| Crystal | Case | Theory | Remark | Result |
|---|---|---|---|---|
| clean (111) facet of Ir | reaction Hf(NMe2)4 → C8H23HfN4* + H* (by C-H scission; Hf(NMe2)4 = tetrakis(dimethylamido)hafnium) at a full inhibitor layer of (dimethylamino)trimethylsilane (bound by SiMe3(NMe2) → SiC5H14N* + ½ H2; 1.9 per nm²), less one molecule per cell,, 1.59 nm² of surface per supercell | r²SCAN+rVV10 | not checked against measurements | E_TS − E(separated reactants) -2.25 eV; transition-state energy relative to the adsorbed state 0.80 eV; E_TS(inhibited) − E_TS(uninhibited), each at its best site 1.22 eV; reaction energy from the separated reactants to the adsorbed products -2.91 eV |
| bare cubic-phase TaN(100) with a distortion | tricarbonyl(1,3-cyclohexadiene)ruthenium adsorbed, 1.54 nm² periodic slab, gas held at 10 Pa | transition-state theory on optB88-vdW//r²SCAN+rVV10 | not checked against measurements; a structure isn't fully relaxed; its electronic state is in doubt; the ideal slab's distortion is peculiar to this cell | log10(equilibrium coverage) of the molecularly adsorbed species at 250 °C, as a fraction of sites and with reactions neglected 0.0 |